Computed values

SrO-terminated, hydroxylated and reconstructed tetragonal SrTiO₃(001) surface with two-Sr-bridging OH and lattice OH, after exchanging 1.7 OH per nm² for Cl, reaction OH(surface) + HCl(g) → Cl(surface) + H2O(g), periodic surface cell, 1.21 nm² in area
functional: rev-vdW-DF2//r²SCAN+rVV10
remark: not checked against measurements
mean reaction energy (from zero up to this coverage): -0.98 eV
mean reaction energy (from 0.8 per nm² up to this coverage): -0.94 eV

substitutional Ti at the Mo site 2.3 Å below the Mo/Si-terminated (110) surface of tetragonal MoSi₂
functional: rev-vdW-DF2
height of Ti above the clean surface's top atoms: -2.24 Å
displacement of Ti from the lattice site: 0.07 Å
distance from Ti to the nearest Si: 2.63 Å
distance from Ti to the nearest Mo: 3.11 Å
Bader charge of Ti: 1.09 e
largest displacement of a host atom: 0.08 Å

amorphous indium zinc oxide with an atomic In:Zn ratio of 1:1, O atom (bonded to 3 In and 1 Zn; 2.69 Å from the defect) at an O vacancy (charge 0; the missing O was bonded to 2 In and 2 Zn; nearest metals In at 1.7 Å, In at 2.0 Å, Zn at 2.1 Å, Zn at 2.5 Å and In at 3.6 Å)
functional: LAK on r²SCAN geometries
remark: such values missed their lab check; a learned potential made the glass
quadrupole coupling C_Q of ¹⁷O: -1.65 MHz

monoclinic (P21/c) HfO2 with Ba on 3.12% of the cation sites and W on 3.12% of the cation sites, stress-free, one quasi-random Hf30BaWO64 cell
functional: r²SCAN+rVV10
density: 10.073 g/cm³
effective polar phonon frequency: 331 cm-1

amorphous HfO₂/amorphous Al₂O₃ heterostructure, Al atom (bonded to 5 O at 1.71 to 2.10 Å; 3.3 Å from the defect's centre; 0.9 Å into the amorphous Al2O3 from the interface) at an O vacancy with added F (charge +1; 0.1 Å into the amorphous Al2O3 from the interface) in a stack
functional: DFT-HSE06
remark: one small model of the interface; includes a wider rearrangement of the stack; atoms move off their sites
intrinsic-atomic-orbital (IAO) charge of Al (ground state): 1.27 e

baddeleyite-type hafnia, La-on-Hf substitution complexed with a Lu-on-Hf substitution (LaHf–LuHf), charge -1, spin 1/2, about C1 symmetry, nucleus: La with 7 O at 2.24 to 2.45 Å, part of the defect, 2.3 Å from the atom with the most spin
functional: PBEsol on HSE06 geometries
remark: this charge is never the stable one; the isotropic part lacks core polarization
isotropic ¹³⁹La hyperfine coupling a: 129 MHz
axial ¹³⁹La hyperfine coupling b (A∥ = a + 2b): 58.1 MHz

O_i defect in amorphous In-Ga oxide, cation ratio In:Ga = 1:5, at a site where it sits at charge 0 as a peroxide ion, one O bonded to Ga at 2.00 and 2.02 Å, the other O to Ga at 1.86 Å and In at 2.52 Å, E_F at the CBM, referenced to ½O₂
functional: DFT-r2SCAN
remark: a learned potential made the glass; not checked against measurements, and a related check on crystals missed; a single hole may be bound too weakly; one site in one model; includes a lasting rearrangement of the glass
formation energy (charge -1): 0.00 eV

the gas-phase abstraction Ni(Me-amd)2 + CH3 → Ni(CH3NC(CH3)NCH2)(Me-amd) + CH4, Me-amd: N,N'-dimethylacetamidinate
functional: PBE0-D3(BJ)//ωB97X-D3(BJ)
remark: the same calculation in ωB97M-V missed its lab check on transition metals' reaction enthalpies; spin-contaminated
reaction enthalpy at 298 K: -91.9 kJ/mol